At the DFT (r2SCAN) level, Ti4CO5(100) (space group C2/m, #12) (12.2 Å thick) shows an E_surf of 0.81 J m⁻².
At the DFT (r2SCAN) level, B_{Ni} in Ni2SiO4 spinel (1 in every 8 substituted) shows a lattice constant a of 8.108 Å, an average of the 6 shortest interatomic distances from the doping site of 1.938 Å and a relative variation of the volume per atom of 2.179 %.
According to PBEsol+DMFT, neutral V_{Ir} in Ti2FeIr (space group Fm-3m, #225) (cell size N_atoms = 32) has a largest long-lived d-shell local moment in the paramagnetic state of 0.959 μB and a largest instantaneous d-shell magnetic moment of 1.920 μB.
At the hybrid DFT (HSE06) level, Cu2AlGaBr8 (space group C2, #5) shows a median energy of optical excitations of 9.244 eV.
At the hybrid DFT (HSE06) level, neutral Ca_{Ba} in BaCaMnTe3 (space group Cmcm, #63) (pure-element reservoirs, 36-atom supercell) (remark: not the ground state) shows an E_f of 1.08 eV.
According to r2SCAN+D3(BJ), an ultrathin sheet of SiBiTe3 (space group P-31m, #162) (N = 2 layers) (remark: doubtful) has an average electron effective mass of 0.14 m0.
According to DFT (r2SCAN), neutral Nb_{Sb} in GeNb2SiSb2 (space group P-4m2, #115) (pure-element reservoirs, 24-atom supercell) has an E_f of 2.44 eV.
According to SevenNet-l3i5 (machine-learned potential), neutral Mg_{Ni} (16-fold site) in MgNi3 (space group P-4m2, #115) (supercell of 24 atoms, under magnesium-rich conditions) has an E_f of -1.51 eV.
According to DFT (r2SCAN), SrZrO3 (space group C2/c, #15) has an enthalpy of formation of -3.47 eV/atom. Experiment gives SrZrO3 (Pnma) a formation enthalpy of -1767.3 kJ/mol, or -3.6634 eV/atom (298 K).
At the r2SCAN+rVV10 level, the (11-20) surface of VGaO2 (space group R-3m) (5.5 Å film) shows an electronic DOS in a window of about ±0.2 eV centered on the Fermi energy of 0.261 states/eV per atom.
According to DFT (r2SCAN), Pd2Cu2InSn(100) (space group I4mm, #107) (3.8 Å thick) has an electronic DOS in a window of about ±0.2 eV centered on the Fermi energy of 0.407 states/eV per atom.
According to r2SCAN+rVV10, Tl_{In} (site 1 of 2) in monoclinic InVO4 (space group C2/m, #12) (1 in every 4 substituted) has a substitutional energy of 2.90 eV.